Computed values

Crystal; Space group; System; Functional; Remark; Result
indium(III) arsenide; -; -3% biaxial strain in the (001) plane; PBEsol+D3; -; "strain energy per atom 12.14 meV per atom; avg. in-plane stress (+ = tension) -2.412 GPa"
Ba2TiSnO6; Fm-3m; +1.6% biaxial strain in the (001) plane, other dimensions held; rigid-ion Morse (force field); -; "strain energy per atom 7.225 meV per atom; avg. in-plane stress (+ = tension) 5.162 GPa"
ruthenium metal; -; +1% biaxial strain in the (0001) plane; CHGNet 0.3.0 (machine-learned potential); -; "strain energy per atom 2.932 meV per atom; avg. in-plane stress (+ = tension) 3.702 GPa"
monoclinic WMo3S5Se3; Cm, No. 8; +1.5% biaxial strain in the (100) plane, other dimensions held; PBE+D3(BJ); -; "strain energy per atom 6.577 meV per atom; avg. in-plane stress (+ = tension) 3.742 GPa"
rhombohedral Sn2Sb2Te5; R3m, No. 160; +2% biaxial strain in the (0001) plane, other dimensions held; r2SCAN+rVV10; -; "strain energy per atom 7.144 meV per atom; avg. in-plane stress (+ = tension) 1.649 GPa"
β-trisilicon tetranitride; -; -0.8% biaxial strain in the (0001) plane; GFN1-xTB (tight binding); -; "strain energy per atom 1.859 meV per atom; avg. in-plane stress (+ = tension) -3.316 GPa"
trigonal GaAlP2; P3m1, No. 156; +2% uniaxial strain along [1-100]; GFN1-xTB (tight binding); -; "strain energy per atom 2.752 meV per atom; uniaxial stress (tension positive) 2.016 GPa"
tetragonal YCd4PO4; P4/mmm, No. 123; +0.8% biaxial strain in the (001) plane; r2SCAN; -; "strain energy per atom 1.497 meV per atom; avg. in-plane stress (+ = tension) 1.793 GPa"
trigonal CSi3; P3m1, No. 156; +1% biaxial strain in the (0001) plane; SevenNet-0 (machine-learned potential); -; "strain energy per atom 1.001 meV per atom; avg. in-plane stress (+ = tension) 1.153 GPa"
Sc6CdB2Sb; P4/mmm; +2.4% uniaxial strain along [001]; PET-OMAD-S (machine-learned potential); -; "strain energy per atom 5.493 meV per atom; uniaxial stress (tension positive) 3.744 GPa"
trigonal tellurium; -; -0.75% uniaxial strain along [11-20]; PBE; -; "strain energy per atom 0.134 meV per atom; uniaxial stress (tension positive) -0.160 GPa"
LaYO3; P3m1; -2.4% biaxial strain in the (11-20) plane; PBE; -; "strain energy per atom 8.704 meV per atom; avg. in-plane stress (+ = tension) -3.769 GPa"
tetragonal Pb2AlNbO6; P4/mmm, No. 123; +3.6% biaxial strain in the (110) plane; MACE-MPA-0 (machine-learned potential); -; "strain energy per atom 29.19 meV per atom; avg. in-plane stress (+ = tension) 9.683 GPa"
corundum-type gallia; -; -1% biaxial strain in the (0001) plane; GFN1-xTB (tight binding); -; "strain energy per atom 1.947 meV per atom; avg. in-plane stress (+ = tension) -3.053 GPa"
NaBeSb; P63/mmc; -2.4% biaxial strain in the (0001) plane, other dimensions held; PBEsol; -; "strain energy per atom 14.82 meV per atom; avg. in-plane stress (+ = tension) -4.344 GPa"
cubic Cd3HgTe4; P-43m, No. 215; +1% biaxial strain in the (001) plane; PET-OMat-S+D3(BJ) (machine-learned potential); -; "strain energy per atom 0.611 meV per atom; avg. in-plane stress (+ = tension) 0.296 GPa"
monoclinic SnGeSi6; Pm, No. 6; -0.75% uniaxial strain along [010]; PET-MAD-S 1.6 (machine-learned potential); -; "strain energy per atom 0.491 meV per atom; uniaxial stress (tension positive) -0.917 GPa"
tetragonal Ni3Cu3Al2; P-4m2, No. 115; -1.5% biaxial strain in the (110) plane, other dimensions held; PET-OMat-S (machine-learned potential); -; "strain energy per atom 6.185 meV per atom; avg. in-plane stress (+ = tension) -5.848 GPa"
HfSSe; P21/m; -1.6% uniaxial strain along [001]; PBE+D3(BJ); -; "strain energy per atom 2.382 meV per atom; uniaxial stress (tension positive) -2.006 GPa"
tetragonal In4SbAs2P; P-42m, No. 111; -1% biaxial strain in the (110) plane; SevenNet-0 (machine-learned potential); -; "strain energy per atom 1.154 meV per atom; avg. in-plane stress (+ = tension) -0.607 GPa"
CdHgTe2; P-4m2; +1% biaxial strain in the (100) plane; Stillinger-Weber (force field); -; "strain energy per atom 1.480 meV per atom; avg. in-plane stress (+ = tension) 0.698 GPa"
YScN2; P3m1; +2% biaxial strain in the (0001) plane; PET-MAD-S 1.6 (machine-learned potential); -; "strain energy per atom 11.91 meV per atom; avg. in-plane stress (+ = tension) 7.114 GPa"
w-BN; P63mc; -2.4% uniaxial strain along [11-20]; PBE; -; "strain energy per atom 10.28 meV per atom; uniaxial stress (tension positive) -23.33 GPa"
ZrTiO4; Cm; -1.6% uniaxial strain along [010]; PBEsol; -; "strain energy per atom 2.097 meV per atom; uniaxial stress (tension positive) -2.885 GPa"
monoclinic NaLi2F3; P2/m, No. 10; -0.5% biaxial strain in the (010) plane; PET-MAD-S 1.6 (machine-learned potential); -; "strain energy per atom 0.210 meV per atom; avg. in-plane stress (+ = tension) -0.678 GPa"
monoclinic Sn4S5SeTe2; Cm, No. 8; +3% biaxial strain in the (010) plane; PBEsol; -; "strain energy per atom 7.761 meV per atom; avg. in-plane stress (+ = tension) 1.526 GPa"
orthorhombic ReCoP; Pnma, No. 62; +3.38% shear strain between [010] and [100]; CHGNet 0.3.0 (machine-learned potential); doubtful: it relaxed to a cell whose proportions differ from the given one's by over 8%; "strain energy per atom 0.063 meV per atom; stress in shear 0.022 GPa"
WMoSe3Te; P3m1; +2% biaxial strain in the (0001) plane; PET-MAD-S 1.6+D3(BJ) (machine-learned potential); -; "strain energy per atom 9.630 meV per atom; avg. in-plane stress (+ = tension) 3.470 GPa"
wurtzite SiGe; -; +2.4% uniaxial strain along [11-20]; r2SCAN; -; "strain energy per atom 5.993 meV per atom; uniaxial stress (tension positive) 3.739 GPa"
hexagonal Ge3Si3N8; P-6, No. 174; -1% biaxial strain in the (0001) plane; SevenNet-l3i5 (machine-learned potential); -; "strain energy per atom 3.067 meV per atom; avg. in-plane stress (+ = tension) -4.310 GPa"
Ge2N2O; Imm2; +1.5% uniaxial strain along [010]; PET-MAD-S 1.6 (machine-learned potential); -; "strain energy per atom 1.582 meV per atom; uniaxial stress (tension positive) 2.456 GPa"
hexagonal YRu3Si2; P6/mmm, No. 191; -3% biaxial strain in the (0001) plane; PBEsol; -; "strain energy per atom 21.18 meV per atom; avg. in-plane stress (+ = tension) -7.507 GPa"